Computed values

Heusler TiRu2Al [Fm-3m]; DFT (PBEsol); D(E) averaged from about 0.2 eV below to about 0.2 eV above E_F: 0.911 states/eV per atom; mean magnitude of the group velocity on the Fermi surface: 3.393 10⁵ m/s; Hill shear modulus: 100.8 GPa; polycrystalline Young's modulus (Hill): 263.6 GPa; C11: 360.1 GPa; C12: 163.1 GPa
GaBiSe2Te [P3m1], +1.6% biaxial strain in the (0001) plane; rev-vdW-DF2; D(E) averaged from about 0.2 eV below to about 0.2 eV above E_F: 0.095 states/eV per atom
Co3Ag2Cu2 [Cm], at 10 GPa; MVS; D(E) averaged from about 0.2 eV below to about 0.2 eV above E_F: 0.703 states/eV per atom; spin polarisation near the Fermi level: -64.07 %; largest single-site spin moment (m_max): 1.896 μB
Sr3PtIn3Sn2 [P-62m], -1% uniaxial strain along [0001]; DFT (PBEsol); D(E) averaged from about 0.2 eV below to about 0.2 eV above E_F: 0.383 states/eV per atom; E(ε) − E(0): 0.624 meV atom⁻¹; stress along the uniaxial loading direction (positive for tension): -0.766 GPa
Sc4PdNi3 [R-3m]; HSE06 hybrid DFT; D(E) averaged from about 0.2 eV below to about 0.2 eV above E_F: 0.491 states/eV per atom
NbCo2Cu3Al2 [P3m1]; DFT (PBEsol); D(E) averaged from about 0.2 eV below to about 0.2 eV above E_F: 0.703 states/eV per atom
Ti3Ir2Cu2Al [Pmm2]; r2SCAN meta-GGA; D(E) averaged from about 0.2 eV below to about 0.2 eV above E_F: 0.661 states/eV per atom
Hf2Ti2Al3 [P6/mmm], +3% uniaxial strain along [1-100]; AM05; D(E) averaged from about 0.2 eV below to about 0.2 eV above E_F: 0.510 states/eV per atom
Y2Al3Si2 [C2/m]; DFT-LDA; D(E) averaged from about 0.2 eV below to about 0.2 eV above E_F: 0.302 states/eV per atom
ScHfGa [P4/nmm]; vdW-DF-C09; D(E) averaged from about 0.2 eV below to about 0.2 eV above E_F: 0.817 states/eV per atom
Zr2Ta2C3 [C2/m], at 1.5 GPa; DFT (PBEsol); D(E) averaged from about 0.2 eV below to about 0.2 eV above E_F: 0.287 states/eV per atom
Hf2Fe2RhPdAl2 [P-4m2]; DFT-LDA; D(E) averaged from about 0.2 eV below to about 0.2 eV above E_F: 0.508 states/eV per atom; largest single-site spin moment (m_max): 0.000 μB
Ru2RhNi2Ga5 [R-3m]; r2SCAN meta-GGA; D(E) averaged from about 0.2 eV below to about 0.2 eV above E_F: 0.385 states/eV per atom
B27-TiB, +4.5% uniaxial strain along [100], other dimensions held; r2SCAN meta-GGA; D(E) averaged from about 0.2 eV below to about 0.2 eV above E_F: 0.475 states/eV per atom; E(ε) − E(0): 27.31 meV atom⁻¹; stress along the uniaxial loading direction (positive for tension): 17.64 GPa
PtPdGe2Si2 [R-3m]; SCAN; D(E) averaged from about 0.2 eV below to about 0.2 eV above E_F: 0.333 states/eV per atom
Co2MnNi6 [C2/m]; HSE06 hybrid DFT; D(E) averaged from about 0.2 eV below to about 0.2 eV above E_F: 0.250 states/eV per atom; spin polarisation near the Fermi level: -9.01 %; largest single-site spin moment (m_max): 4.021 μB